Calculated properties

PBEsol+SOC predicts that hexagonal diiron silicide [P-62m, no. 189] has a DOS near EF (about ±0.2 eV) of 0.690 states/eV per atom, a highest spin magnetic moment among all atomic sites of 2.173 μB and a maximum absolute m_orb over all atomic sites of 0.057 μB.

rMS-RPBEl predicts that tetragonal Ru2NiSnSi2 [P4/mmm, no. 123] (with the lattice vectors of Ru2NiGeSi2) has a DOS near EF (about ±0.2 eV) of 0.344 states/eV per atom.